Calculated properties

[ωB97M(2)//PBE0-D3(BJ)] gaseous Al(CH3CH2CH2CH2)(CH3)2, 10 Pa in 100 Pa of N2 (remark: not checked against measurements): log10 of the fraction of formula units in monomeric form at equilibrium at 100 °C = 0.0, log10 of the fraction of formula units in monomeric form at equilibrium at 200 °C = 0.0, log10 of the fraction of formula units in monomeric form at equilibrium at 300 °C = 0.0, log10 of the fraction of formula units in monomeric form at equilibrium at 400 °C = 0.0
[r2SCAN-D4//PBE0-D3(BJ)] gaseous HfI4, 10 Pa in 100 Pa of N2 (remark: not checked against measurements): log10 of the fraction of formula units in monomeric form at equilibrium at 100 °C = 0.0, log10 of the fraction of formula units in monomeric form at equilibrium at 200 °C = 0.0, log10 of the fraction of formula units in monomeric form at equilibrium at 300 °C = 0.0, log10 of the fraction of formula units in monomeric form at equilibrium at 400 °C = 0.0